Simulation summary

* Al3V4Ti2 (C2/m): DFT (r2SCAN) d ln M/d ln V 1.89, inverse volume compressibility 120 GPa
* GaAcIO6 (P312): DFT (r2SCAN) ΔHf -1.75 eV per atom
* Pt6Mn5Sc (Cmmm): DFT (r2SCAN) resistivity–mean free path product along the worst axis 64.2 ×10⁻¹⁶ Ω m²
* TcHg2BaF8 (P-1): DFT (r2SCAN) occupation n_2p per F atom 5.7, VBM-referenced center of mass of the occupied F 2p partial DOS -3.94 eV